Computed values

second intermediate in the aqueous cleavage of the Zr-O bond of Zr(OSiH3)2(OH)-OSiH3 (a cluster model of a silicate of Zr) by HF, 3 further explicit waters, etchant at 1 mol/L, a path on which the metal first binds the new group; at this point: with the bond whole and a new group other than water on the metal / B3LYP-D4/C-PCM / zirconium–oxygen separation along the bond to the leaving group: 2.334 angstrom / new Zr–F bond length: 2.049 angstrom / angle subtended at the central atom by the added group and the leaving group: 82 deg
second transition structure along the aqueous reaction pathway for F⁻-mediated Zr–O scission in ZrO$_2$ modeled as a Zr(OH)$_3$-OZr(OH)$_3$ cluster, 1 further explicit water, etchant at 1 mol/L, a path on which the metal first binds the new group; at this point: H transfer / B3LYP-D4/C-PCM / zirconium–oxygen separation along the bond to the leaving group: 2.059 angstrom / imaginary frequency magnitude: 1265 cm-1